DFT results

At the MACE-MPA-0 (machine-learned potential) level, FePtPdCu (space group #119) shows a single-crystal elastic constant C44 of 109.9 GPa, a νH of 0.321, a polycrystalline longitudinal sound velocity of 4.850 km s⁻¹, a S-wave velocity of the polycrystalline material of 2.490 km s⁻¹ and a θD from elastic constants of 345.4 K.